Calculated properties

Within LAK on r2SCAN geometries, an O atom (bonded to 2 In and 1 Ga at 1.86 to 2.15 Å) in low-density amorphous InGaZnO₄ (4.75 g/cm³) (defect-free quenched configuration #4) (remark: such values missed their lab check; a learned potential made the glass) is found to have a C_Q(¹⁷O) of 5.62 MHz.